Simulation summary

Compound	Symmetry	Case	Functional	Result
MnO4Rb3	No. 121	at 1 GPa	PBEsol+U	highest spin moment of any atom 1.916 μ_B
C10H8Cl2CuI2N2	P-1	-	rVV10	highest spin moment of any atom 0.530 μ_B
Mn2O9Tl14	No. 143	-	PBE+U	highest spin moment of any atom 4.510 μ_B
ordered Sr0.5Ca0.5Ni2F6	No. 12	-1% biaxial strain in the (001) plane	DFT-PBEsol	highest spin moment of any atom 1.693 μ_B; ΔE vs. the undeformed cell 0.926 meV atom⁻¹; average in-plane normal stress (+ tensile, − compressive) -0.922 GPa
KNaMnCl6	C2	spins up-up-down	DFT-PBEsol	highest spin moment of any atom 2.672 μ_B; ΔE vs. the calculation with initially parallel spins -0.603 meV per Mn atom
CoF6Sc	No. 148	on the lattice of TlCoF6	DFT-HSE06	highest spin moment of any atom 3.346 μ_B
MoZrVS6	P3m1	-	DFT-HSE06	highest spin moment of any atom 1.236 μ_B
Sr3NiN2O	P4/mmm	+1.5% biaxial strain in the (001) plane, other dimensions held	EV93	highest spin moment of any atom 1.023 μ_B
CsF5KMoO	No. 44	+1% biaxial strain in the (010) plane	DFT-PBEsol	highest spin moment of any atom 0.849 μ_B; ΔE vs. the undeformed cell -0.189 meV atom⁻¹; average in-plane normal stress (+ tensile, − compressive) 0.167 GPa
CsErSe2	No. 166	-	DFT-HSE06	highest spin moment of any atom 2.966 μ_B
C14H12CoN2O10	No. 2	at 4 GPa	PBEsol+SOC	highest spin moment of any atom 0.839 μ_B; largest single-atom μ_orb (magnitude) 0.059 μ_B
Chevrel-phase Mo6NpSe8	-	+1.5% biaxial strain in the (0001) plane	DFT-HSE06	highest spin moment of any atom 3.320 μ_B